We ran r²SCAN+rVV10 on Co_4/CH₃–Si(111) (one CH₃ on each top-layer Si atom) (lowest flat-lying form) (remark: may include a change of the surface itself; an atom lies within the surface; the flat form isn't level) and found that its shortest Co-Co internuclear distance in the cluster is 2.56 angstrom, its shortest bond length to surface H is 1.77 angstrom, its cluster-projected net spin moment, Hirshfeld scheme is 2.9 Bohr magnetons and its cluster adhesion energy referenced to the unrelaxed gas-phase cluster in its supported shape (positive means bound) is 7.39 eV.
When Co5 cluster on Co(0001) (lowest heaped or upright form) is calculated with RPBE, the shortest Co-Co internuclear distance in the cluster is 2.36 angstrom, the shortest bond length to surface Co is 2.31 angstrom, the net Bader charge of the cluster is 0.20 e, the cluster-projected net spin moment, Hirshfeld scheme is 10.1 Bohr magnetons and the cluster adhesion energy referenced to the unrelaxed gas-phase cluster in its supported shape (positive means bound) is 7.92 eV.